With HSE06 ΔSCF on r²SCAN+rVV10 geometries, we obtain for a surface Hf atom (bonded to 6 O; 1.7 Å below the adsorbate-free surface's top heavy atom) beside reacted O3 (split into HO2 (with H from the slab, on Hf) and H2NO (with NH2 from the slab, with no bond to the surface)) on aminated monoclinic HfO2(001), with 3.8 bridging NH2 and 3.8 bridging OH per nm² (coverage 0.95 per nm²) (remark: its lab check passed, but had no case like this; the surface is metastable, as it has a lower form; other products may be lower; less sure for a transition metal in a compound) a Hf 4f7/2 relative binding energy (substrate line set to zero) of 0.06 eV.